DFT results

crystal, symmetry, method, isotropic shear modulus μ (Hill approximation) [GPa], Young's modulus E in the Hill approximation [GPa], single-crystal elastic constant C11 [GPa], single-crystal elastic constant C12 [GPa], single-crystal elastic constant C44 [GPa]
rock salt lutetium monosulfide, "Fm3̄m, #225", PET-OMAD-S (machine-learned potential), 31.36, 86.35, 244.4, 52.88, 11.39